When LaScTeO6 in P312 (temperature: 300, grain: 20) is calculated with r2SCAN, the r2SCAN Boltzmann-transport lattice thermal conductivity κ$_{l}$ along the best-conducting direction at room temperature is 6.61 W/m·K, the lattice contribution to the thermal conductivity at room temperature (directional average, single isotope per element, r2SCAN + BTE) is 6.35 W/m·K, the four-phonon scattering rate of heat-carrying phonons normalized to their total rate at room temperature (Boltzmann equation, r2SCAN functional) is 4.5 %, the phonon mean free path at which the normalized cumulative κ$_{L}$ reaches 0.5 (BTE with r2SCAN, T = 300 K) is 27.5 nm, the aa component of the lattice thermal conductivity tensor at room temperature (BTE with r2SCAN force constants) is 6.61 W/m·K and the lattice contribution to the thermal conductivity along b at room temperature (Boltzmann transport, r2SCAN meta-GGA) is 6.61 W/m·K.

We ran PBEsol on Fe$_{7}$Co in Im$\bar{3}$m and found that its PBEsol orientation-averaged coefficient of linear thermal expansion α at room temperature in the full quasiharmonic approximation is 8.4 10⁻⁶/K and its fraction of the positive expansion contribution compensated by NTE modes (mode Grüneisen parameter γ$_{i}$ < 0) at room temperature, calculated with PBEsol is 0.00 %.

We ran r2SCAN on AgZn2BO4 in Pmn21 and found that its net magnetic moment μ is 0.00 Bohr magnetons per atom.

When tantalum triselenide (TaSe$_{3}$) in P2$_{1}$/m is calculated with r²SCAN, intrinsic part, bands filled at 300 K, the collinear spin Hall conductivity from r2SCAN with spins parallel to the spin current is 71 ħ/e S/cm and the spin-Hall conductivity (SHC) at the r²SCAN level is -18 ħ/e S/cm.